Q: What does ωB97M-V/C-PCM//B3LYP-D4 give for the reaction Si(OH)<sub>3</sub>-SiH<sub>2</sub>F + HF (Si-Si cleavage, aqueous, Si cluster model) (3 further explicit waters, etchant at 1 mol/L, an alternative to the lowest path found, associative path) (remark: this method missed its lab check)?
A: The ΔG‡(25 °C, largest rise from reactants or any earlier minimum) is 81.7 kJ mol⁻¹.